DFT results

Q: What does optB88-vdW//r2SCAN+rVV10 give for bis(ethylbenzene)molybdenum adsorbed on TiN(111) covered by a complete O layer continuing the N sublattice, with H on one third of the O atoms (1.62 nm² supercell) (remark: not checked against measurements)?
A: The molecular E$_{ads}$, negative for exothermic adsorption is -1.51 eV.

Q: What does r2SCAN+rVV10 give for the reaction HfCl4 → HfCl3* + Cl* at a full inhibitor layer of butylsilane (bound by SiH3(nBu) → SiC4H10* + H2; 6.3 per nm²) on clean (0001) surface of ruthenium (1.57 nm² supercell) (remark: not checked against measurements; from a constrained structure, not a true saddle; the inhibitors move aside, over an unknown barrier; the reference layer relaxed to a lower form)?
A: The transition-state energy relative to the separated reactants is 4.36 eV, the ΔE‡ (from the adsorbed state) is 4.73 eV and the transition-state destabilization by the inhibitor (positive if raised), inhibited minus uninhibited surface at their respective best sites is 7.18 eV.

Task: estimate the r2SCAN+rVV10 result for the reaction O-[C3H9Si]* + HfCl4 → O-HfCl3* + [C3H9Si]Cl at a full inhibitor layer of (dimethylamino)trimethylsilane (bound by SiMe3(NMe2) + H* → SiC3H9* + C2H7N; 2.5 per nm²) on (101) surface of α-cristobalite SiO$_{2}$ with 4.9 single Si-OH groups per nm² (1.63 nm² supercell).
Answer: reacting Si-Cl distance at the transition state 3.42 Å, reacting Hf-O distance at the transition state 2.16 Å, reacting Si-O distance at the transition state 2.46 Å and reacting Hf-Cl distance at the transition state 2.49 Å

Q: What does transition-state theory on r2SCAN+rVV10 give for the reaction C6H9* + H2O → BuCCH + OH* at a full inhibitor layer of 1-hexyne (bound by BuCCH + OH* → C6H9* + H2O; 5.0 per nm²) on amorphous HfO2 with 6.7 OH per nm² (1.19 nm² cell, gas at 10 Pa) (remark: this method missed its lab check on layers' densities and losses; one patch of a glass that a learned potential made; other bonds change too; the reference surface relaxed to a lower form)?
A: The Arrhenius activation energy of the reaction from the adsorbed state at 250 °C is 0.56 eV, the lg(A/s⁻¹) for the forward reaction of the adsorbed reactant, T = 250 °C is 13.3, the log10 of the surface reaction rate constant relative to the adsorbed state, k in s⁻¹, T = 250 °C is 7.9, the log10 k$_{r}$ (reverse reaction, k$_{r}$ in s⁻¹) at 250 °C is 4.6 and the log10 of the fraction of impinging molecules that react at 250 °C is -1.0.

Q: What does optB88-vdW//r2SCAN+rVV10 give for tris(dimethylamino)silane adsorbed on a full inhibitor layer of aniline (bound by aniline → C6H6N* + ½ H2; 2.7 per nm²) on clean (110) surface of tungsten (1.48 nm² supercell) (remark: not checked against measurements)?
A: The molecular E$_{ads}$, negative for exothermic adsorption is -0.99 eV.

Q: What does transition-state theory on optB88-vdW//r2SCAN+rVV10 give for the reaction C6H9* + H2O → BuCCH + OH* at a full inhibitor layer of 1-hexyne (bound by BuCCH → C6H9* + ½ H2; 6.1 per nm²) on clean (111) surface of copper (at a gas pressure of 10 Pa, in a 1.48 nm² simulation cell) (remark: r2SCAN+rVV10 missed its lab check on layers' densities and losses; includes a rearrangement of the surface; other bonds change too)?
A: The log10 of the net rate per site in s⁻¹ at 150 °C, ignoring competing reactions is -11.6, the log10 of the net rate per site in s⁻¹ at 250 °C, ignoring competing reactions is -8.2, the log10 of the net rate per site in s⁻¹ at 350 °C, ignoring competing reactions is -6.2 and the log10 of the net rate per site in s⁻¹ at 450 °C, ignoring competing reactions is -5.3.